Calculations on zirconium titanium vanadium silicide (Zr₂TiVSi₄) (space group Pmmm, orthorhombic) (under an applied pressure of 7.5 GPa) with DFT-PBE yield a mean atomic volume of 15 Å³/atom.